Computed values

Formula; Symmetry; Functional; Remark; E_f [eV per atom]
KGaGeO4; C2; DFT (LDA); doubtful: it includes the strain energy of another functional's geometry; -2.02
K2ThCu2S4; No. 12; PET-OMat-S (machine-learned potential); -; -1.24
FeBSi; No. 12; DFT-PBEsol; -; -0.37
ordered ZrS1.2Te0.8; No. 156; r²SCAN+D3(BJ); -; -1.53